Compound, Space group, Method, Result, observed
MgTi3V5O16, P1, r²SCAN+U, effective density of states in the valence band at room temperature 2.8e+20 cm^-3; energy offset ΔE to the next same-spin valence band 0.06 eV; energy separation between the spin-up and spin-down valence-band maxima 2.23 eV, -
RbPu(CO3)2, C2/c, r2SCAN, DOS effective mass m_d* of the conduction band 37 m_e; effective conduction band density of states (300 K) 5.7e+21 cm^-3; ΔE to next CB (same spin) 0.00 eV; m_h* (DOS) 34 m_e; effective density of states in the valence band at room temperature 5.1e+21 cm^-3; energy offset ΔE to the next same-spin valence band 0.00 eV, -
N2OZr2, P1, r2SCAN, effective mass of holes in a direction inclined at 8° to [110] 0.90 m_e; effective mass of holes in a direction inclined at 11° to [011] 1.8 m_e; effective mass of holes in a direction inclined at 8° to [101] 7.7 m_e, -
MnCrSe4, P2/m, r²SCAN+rVV10, μ_0M_s 0.50 T; Fermi-level spin polarization 47 %, -
Ga8La3Pd3, Immm, r2SCAN, electron occupation of the 4s subshell per gallium atom 1.0; Ga 4s-band center vs. E_F (occupied states) -6.63 eV; electron occupation of the 4p subshell per gallium atom 2.1; Ga 4p-band center vs. E_F (occupied states) -2.96 eV, -
CsHg2I4In, P1, r²SCAN+rVV10, V/N 42.9 Å³ per atom, -
CdHfNa2O4, P2/m, r2SCAN, effective electron mass at 4° to the a direction 0.33 m_e; effective electron mass in the b direction 0.36 m_e; electron mass 4° off the ab-plane normal 0.52 m_e, -
ordered BaMg0.5Zn2.5, P1, r2SCAN, single-crystal elastic constant C24 -5.3 GPa; single-crystal elastic constant C25 -1.0 GPa; single-crystal elastic constant C26 -6.9 GPa; single-crystal elastic constant C34 4.2 GPa; single-crystal elastic constant C35 -4.6 GPa; single-crystal elastic constant C36 0.2 GPa, -
BT4, Pmmn, r2SCAN, m_e* 2.40 m_e, -
BaMgRu2Ge2, P4mm, r2SCAN, electron occupation of the 5p subshell per barium atom 5.9; Ba 5p-band center vs. E_F (occupied states) -13.43 eV; electron occupation of the 4d subshell per ruthenium atom 7.7; Ru 4d-band center vs. E_F (occupied states) -2.07 eV; electron occupation of the 4s subshell per germanium atom 1.5; Ge 4s-band center vs. E_F (occupied states) -8.76 eV, -
S2Sb, P21, r²SCAN+rVV10, V/N 24.1 Å³ per atom, -
Na3O8PdTl3, R-3m, r2SCAN, E_form -1.10 eV/atom, -
ordered ScZrSb0.5As0.5, I4mm, r2SCAN, unscreened intraband plasma energy 3.46 eV; minimum Drude plasma frequency over polarization directions 2.40 eV; lowest plasmon frequency 16.93 eV; solar absorptivity of the opaque material 46 %; luminous transmittance T_lum for a 10 nm thin film 33 %; spectral width of the hyperbolic regime 0.00 eV, -
Au5InSb, P4/mmm, r2SCAN, electron occupation of the 5d subshell per gold atom 9.7; Au 5d-band center vs. E_F (occupied states) -4.66 eV; electron occupation of the 5s subshell per indium atom 1.4; In 5s-band center vs. E_F (occupied states) -6.16 eV; electron occupation of the 5p subshell per indium atom 2.4; In 5p-band center vs. E_F (occupied states) -4.32 eV, -
Cu3La, Pmmn, r2SCAN, minimum Cu–Cu interatomic distance 2.48 Å; La–Cu nearest-neighbor distance 2.99 Å, -
Ag2Cl6MnTl, P1, r²SCAN+U+rVV10, total magnetic moment per atom 0.40 μ_B/atom, -
CuFe2Ge2, Pmma, r2SCAN, E_form 0.01 eV/atom, -
CuLaNi2, R-3m, r2SCAN, electron occupation of the 3d subshell per copper atom 9.7; Cu 3d-band center vs. E_F (occupied states) -3.11 eV, -
AgInO6Se2, Pnma, r2SCAN, effective electron mass in the b direction 0.49 m_e; m_e*[001] 1.3 m_e; electron effective mass m_e* along the a direction 1.4 m_e, -
Au2Pd3V2, P-1, r2SCAN, bulk resistivity times mean free path along the axis where the product is largest 23.9 ×10⁻¹⁶ Ω m², -
In2Ir3Zr2, R-3m, r2SCAN, average QTAIM charge of Zr 1.77 e; average QTAIM charge of Ir -1.51 e; average QTAIM charge of In 0.50 e, -
Ga2V6Zn, P-1, r2SCAN, electronic density of states at the Fermi level N(E_F) 0.53 per eV per atom, -
Al2Pd8Ta, Immm, r2SCAN, single-crystal elastic constant C11 266 GPa; single-crystal elastic constant C12 149 GPa; single-crystal elastic constant C13 151 GPa; single-crystal elastic constant C22 239 GPa; single-crystal elastic constant C23 138 GPa; single-crystal elastic constant C33 248 GPa, -
Ba6Br2ISb3, C2/m, r²SCAN+rVV10, computed band gap E_g 1.13 eV, -
Dy2Rb3S6Sm, C2/m, r²SCAN+rVV10, average volume of rubidium atoms by Bader partitioning 27.2 Å³; average volume of samarium atoms by Bader partitioning 17.9 Å³; average volume of dysprosium atoms by Bader partitioning 15.9 Å³; average volume of sulfur atoms by Bader partitioning 32.7 Å³, -
BiInSn2, I-42d, HSE06, computed fundamental gap including spin–orbit effects 0.00 eV, -
AgAl3La3Si2, P-62m, r2SCAN, imaginary part of the interband dielectric function at 0.5 eV 37; imaginary part of the interband dielectric function at 0.75 eV 31; imaginary part of the interband dielectric function at 1 eV 39; imaginary part of the interband dielectric function at 1.25 eV 34; imaginary part of the interband dielectric function at 1.5 eV 30; imaginary part of the interband dielectric function at 2 eV 28, -
Fe2Hf4Sn5, P2/m, r2SCAN, electronic density of states at the Fermi level N(E_F) 0.40 per eV per atom, -
Gd2Mo3O12, Pba2, r²SCAN shifted to the HSE06 gap, n(0) 1.92; electronic part of the relative permittivity (ε_el) 3.69; refractive index n (λ = 589 nm) 1.97; static electronic birefringence 0.034; 589 nm birefringence 0.038; Abbe number V_d 29, "refractive index = 1.8545 (orthorhombic, single crystal, at 532.1 nm, least principal value)"
titanium monoantimonide, P213, r2SCAN, average volume of titanium atoms by Bader partitioning 12.2 Å³; average volume of antimony atoms by Bader partitioning 27.0 Å³, -
MoH2Br8, C2/m, r²SCAN + SOC, E_g (r2SCAN+SOC) 0.40 eV, -
Cl6CuNa2Rh, R3, r²SCAN shifted to the HSE06 gap, refractive index perpendicular to the c axis at 589 nm 3.35; refractive index n_c at 589 nm 3.50, -